DFT (r2SCAN) gives SrPdZn2In (Imm2) an elastic constant (C11) of 73.4 GPa, an elastic constant (C12) of 43.8 GPa, an elastic constant (C13) of 58.2 GPa, an elastic constant (C22) of 80.6 GPa, an elastic constant (C23) of 54.6 GPa and an elastic constant (C33) of 87.4 GPa.